Computed values

compound, space group, system, theory, remark, result
pseudomorphic Si0.5Ge0.5 on Si(001), -, Si atom (bonded to 2 Si at 2.34 to 2.42 Å and 1 Ge at 2.42 Å; 2.0 Å from the defect's centre; 6.4 Å into the Si0.5Ge0.5 from the interface) at a Si vacancy (charge -2; 7.7 Å into the Si0.5Ge0.5 from the interface) in a stack, r²SCAN ΔSCF on HSE06 geometries, atoms' shifts narrowly missed their lab check; one small model of the interface; not converged with the cell's size; the frozen core made Si's shifts 12% too large in test molecules, ΔBE(Si 2p) vs. the interior average of defect-free Si0.5Ge0.5 -0.98 eV
amorphous In-Ga-Zn-O (In:Ga:Zn = 3:1:1), -, "12 O atoms (those within 4 Å of the defect) at an O vacancy (charge 0; the missing O was bonded to 3 In and 1 Zn; nearest metals In at 1.8 Å, In at 2.1 Å, Zn at 2.4 Å, In at 2.4 Å and Ga at 2.9 Å)", r2SCAN, not checked against measurements; a learned potential made the glass, "mean O 1s binding energy shift in the initial-state approximation, relative to the same atoms without the defect 0.31 eV"
α-Al2O3, R-3c, "Ca on Al's site next to Mg on Al's site, charge -1, spin 1/2, about C1 symmetry, nucleus: Al with 6 O at 1.85 to 1.98 Å, 2.8 Å from the atom with the most spin", HSE06, the isotropic part lacks core polarization, isotropic hyperfine parameter a for ²⁷Al -11.5 MHz; b(²⁷Al) = (A∥ − A_iso)/2 0.72 MHz
transition state of the gas-phase ligand metathesis of SiH(CH3)3 with GeH4 yielding SiH2(CH3)2 and GeH3CH3, -, on the singlet surface, ωB97X-D3(BJ), -, imaginary frequency magnitude 543 cm^-1; d(Si–Ge) of the additional bond between the reactants 2.69 Å; Mayer bond order of the extra silicon–germanium bond connecting the two reactant fragments 0.31; total Hirshfeld charge of the reactant 1 fragment 0.00 e